Calculated properties

Crystal	Symmetry	System	Functional	Remark	Result
ZrHfO4	Pc, #7	point defect Ag_{Hf}, spin-polarized, total moment 1 μB at charge state -2 and 0 μB at charge state -3	HISS	such values missed their lab check	Eem for electron capture at q = -2 (vertical, if radiative) 1.92 eV; Franck-Condon photoionization energy for electron release from charge -3 4.33 eV
cubic GaAs	-	point defect Ru_{i}, spin-polarized, total moment 0 μB at charge state +2 and 1 μB at charge state +1	DD-r²SCAN	such values missed their lab check	Eem for electron capture at q = +2 (vertical, if radiative) 0.96 eV; Franck-Condon photoionization energy for electron release from charge +1 1.32 eV; vertical valence-band-to-defect transition energy, initial charge +2 0.39 eV
monoclinic ZrO2	P21/c, #14	point defect Pb_{Zr}, spin-polarized, total moment 1 μB at charge state -1 and 0 μB at charge state -2	HSE06	one charge is never the lowest (negative U); the host also self-traps holes; such energies were too low in their lab check	vertical PL energy, valence band hole captured by the defect at q = -2 1.89 eV; vertical valence-band-to-defect transition energy, initial charge -1 3.89 eV
β-Si3N4	-	(C_{Si}–V_{N}) defect complex, N site in a shell of 3 Si, mean radius 1.73 Å, charge states 0 and -1 with net moments of 1 μB and 0 μB respectively, the -1 state being metastable	r2SCAN	such energies were too low in their lab check	Eem for electron capture at q = 0 (vertical, if radiative) 0.43 eV; Franck-Condon photoionization energy for electron release from charge -1 3.26 eV; vertical PL energy, valence band hole captured by the defect at q = -1 1.73 eV; vertical valence-band-to-defect transition energy, initial charge 0 4.56 eV
rutile SnO2	-	point defect Ca_{Sn}, spin-polarized, total moment 2 μB at charge state 0 and 1 μB at charge state -1	r2SCAN	the spin is unsure; a lower electronic state was found; such energies were too low in their lab check	Eem for electron capture at q = 0 (vertical, if radiative) 1.36 eV; vertical valence-band-to-defect transition energy, initial charge 0 0.41 eV
diamond cubic Si	Fd-3m	Pt on Si's site next to Te on Si's site, net spin 1 μB at charge +1 and 0 μB at charge 0	r2SCAN	the spin is unsure; such energies were too low in their lab check	Eem for electron capture at q = +1 (vertical, if radiative) 0.20 eV; Franck-Condon photoionization energy for electron release from charge 0 0.49 eV; vertical PL energy, valence band hole captured by the defect at q = 0 0.29 eV; vertical valence-band-to-defect transition energy, initial charge +1 0.57 eV
BN	F-43m	Cu on B's site, net spin 2 μB at charge 0 and 1 μB at charge -1, in a metastable form at charge 0	DD-r²SCAN	such values missed their lab check	Eem for electron capture at q = 0 (vertical, if radiative) 4.01 eV; Franck-Condon photoionization energy for electron release from charge -1 4.86 eV; vertical PL energy, valence band hole captured by the defect at q = -1 1.82 eV; vertical valence-band-to-defect transition energy, initial charge 0 2.67 eV
rutile GeO2	-	point defect Zn_{Ge}, spin-polarized, total moment 3 μB at charge state +1 and 2 μB at charge state 0	HISS	such values missed their lab check	Eem for electron capture at q = +1 (vertical, if radiative) 3.90 eV; vertical valence-band-to-defect transition energy, initial charge +1 1.14 eV
alpha-Al2O3	R-3c, #167	point defect Pb_{Al}, spin-polarized, total moment 1 μB at charge state 0 and 0 μB at charge state -1	HSE06	such energies were too low in their lab check	Eem for electron capture at q = 0 (vertical, if radiative) 2.46 eV; Franck-Condon photoionization energy for electron release from charge -1 5.07 eV; vertical PL energy, valence band hole captured by the defect at q = -1 3.04 eV; vertical valence-band-to-defect transition energy, initial charge 0 5.66 eV
tetragonal SrTiO3	I4/mcm	Pd on Ti's site, net spin 1 μB at charge -1 and 2 μB at charge -2	HISS	depends on the cell's size; may include a distortion of the host itself; such values missed their lab check	Eem for electron capture at q = -1 (vertical, if radiative) 0.11 eV; Franck-Condon photoionization energy for electron release from charge -2 2.82 eV; vertical PL energy, valence band hole captured by the defect at q = -2 1.24 eV; vertical valence-band-to-defect transition energy, initial charge -1 3.94 eV
o-HfO2	Pca21, #29	point defect N_{O}, O site in a shell of 4 Hf, mean radius 2.18 Å, charge states 0 and -1 with net moments of 1 μB and 0 μB respectively, the 0 state being metastable	HSE06	such energies were too low in their lab check	Eem for electron capture at q = 0 (vertical, if radiative) 3.20 eV; Franck-Condon photoionization energy for electron release from charge -1 5.64 eV; vertical PL energy, valence band hole captured by the defect at q = -1 0.45 eV; vertical valence-band-to-defect transition energy, initial charge 0 2.89 eV
beta-Ga2O3	-	(Mg_{Ga}–V_{Ga}) defect complex, Ga sites with 4 O ligands, mean bond length 1.84 Å, and 6 O ligands, mean bond length 2.00 Å, net spin moment 2 μB when the charge is -2 and 1 μB when it is -3, metastable geometry at charge -2	r2SCAN	the pair isn't bound at some charges; an unsure charge correction; its two charges lie on unlike sites; such energies were too low in their lab check	Eem for electron capture at q = -2 (vertical, if radiative) 0.87 eV; Franck-Condon photoionization energy for electron release from charge -3 2.52 eV